thermal (non-plasma) ALD of TaN on N-terminated ε-phase TaN(10-11) using Ta(CH3)3Cl2 and then NH3, doses: 10 Pa for 2 s then 100 Pa for 10 s, with 5 s purges; a mean-field microkinetic model on optB88-vdW//rev-vdW-DF2 (worse than guessing on published processes) (remark: this model missed its lab check; the model lacks some of a nitride's states, so a lack of growth may be false; growth from the precursor alone may be false; the model has no sink for the precursor's carbon, so any that stays limits growth; no growth of TaN, with solid C favoured; that may be false, as this functional puts deposition too far uphill); net N growth per cycle at 100 °C 0.044 atoms/nm²; net Ta growth per cycle at 100 °C 0.00 atoms/nm²; net N growth per cycle at 200 °C 0.00 atoms/nm²; net Ta growth per cycle at 200 °C 0.00 atoms/nm²; net N growth per cycle at 300 °C 0.034 atoms/nm²; net Ta growth per cycle at 300 °C 0.020 atoms/nm²